At the rev-vdW-DF2 level, an ordered monolayer of the carboxylic acid C7H5F9O2 (R-COOH → RCOO* + ½ H2, R = 1H,1H,2H,2H-perfluorohexyl) on bare Ta(110) (3.26 molecules per nm², 1 per cell) (remark: this kind of calculation missed its lab check; such changes were mostly too negative; a carboxylate has bent over, and binds through its carbon too) shows a change in work function on coating of 0.38 eV.
According to optB88-vdW on rev-vdW-DF2 geometries, an ordered monolayer of the thiol C6H6S (R-SH → RS* + H*, R = phenyl, H* on a surface anion) on clean GaN(10-10) surface (4.06 molecules per nm², 2 per cell) (remark: this kind of calculation missed its lab check; such changes were mostly too negative) has a change in work function on coating (the step in the vacuum level, with no band bending) of -0.69 eV.
According to r2SCAN+rVV10 on rev-vdW-DF2 geometries, an ordered monolayer of the carboxylic acid C12H24O3 (R-COOH → RCOO* + H*, R = 11-hydroxyundecyl, H* on a surface anion) on pristine (101) face of TiO2 in the anatase structure (5.17 molecules per nm², 2 per cell) (remark: this kind of calculation missed its lab check; such changes were mostly too negative) has a change in work function on coating (the step in the vacuum level, with no band bending) of -0.06 eV.
At the r2SCAN+rVV10 on rev-vdW-DF2 geometries level, an ordered monolayer of the phosphonic acid C11H23O3P (R-PO(OH)2 → RPO3H* + H*, R = undec-10-enyl, H* on a surface anion) on clean AlN(10-10) surface (2.59 molecules per nm², 2 per cell) (remark: this kind of calculation missed its lab check; such changes were mostly too negative; protons moved, so the layer isn't quite the equation's product) shows a change in work function on coating (the step in the vacuum level, with no band bending) of 1.04 eV.
According to optB88-vdW on rev-vdW-DF2 geometries, an ordered monolayer of the amine C4H11N (R-NH2 → RNH2*, R = butyl) on bare WC(0001), ending in W (3.9 molecules per nm², 2 per cell) (remark: this kind of calculation missed its lab check; such changes were mostly too negative; noisy by about 0.05 eV) has a change in work function on coating of -2.55 eV.
According to optB88-vdW on rev-vdW-DF2 geometries, an ordered monolayer of the thiol C12H23F3S (R-SH → RS* + ½ H2, R = 12,12,12-trifluorododecyl) on clean NiAl(110) surface (4.33 molecules per nm², 1 per cell) (remark: this kind of calculation missed its lab check; such changes were mostly too negative; noisy by about 0.05 eV) has a change in work function on coating of -0.16 eV.
According to optB88-vdW on rev-vdW-DF2 geometries, an ordered monolayer of the phosphonic acid C4H11O3P (R-PO(OH)2 → RPO3H* + H*, R = butyl, H* on a surface anion) on rutile SnO2, clean (110) surface (3.11 molecules per nm², 2 per cell) (remark: this kind of calculation missed its lab check; sensitive to the slab's thickness; such changes were mostly too negative; a proton has passed between the heads, so the equation gives their average form) has a change in work function on coating (the step in the vacuum level, with no band bending) of -1.58 eV.
According to r2SCAN+rVV10 on rev-vdW-DF2 geometries, an ordered monolayer of the silanetriol C12H28O3Si (O-H* + R-Si(OH)3 → O-Si(OH)2R* + H2O, R = dodecyl) on Si(111), with one OH on each top Si atom (3.13 molecules per nm², 2 per cell) (remark: this kind of calculation missed its lab check; such changes were mostly too negative; the silanes aren't cross-linked) has a change in work function on coating (the step in the vacuum level, with no band bending) of 0.45 eV.
According to optB88-vdW on rev-vdW-DF2 geometries, an ordered monolayer of the thiol C11H25NS (R-SH → RS* + ½ H2, R = 11-aminoundecyl) on adsorbate-free Al(111) surface (4.15 molecules per nm², 2 per cell) (remark: this kind of calculation missed its lab check; such changes were mostly too negative; noisy by about 0.05 eV; a thicker slab binds a little more weakly) has a change in work function on coating of -1.40 eV.
According to optB88-vdW on rev-vdW-DF2 geometries, an ordered monolayer of the thiol C11H22S (R-SH → RS* + H*, R = undec-10-enyl, H* on a surface anion) on bare wurtzite ZnO(10-10) (4.47 molecules per nm², 3 per cell) (remark: this kind of calculation missed its lab check; such changes were mostly too negative) has a change in work function on coating (the step in the vacuum level, with no band bending) of -0.43 eV.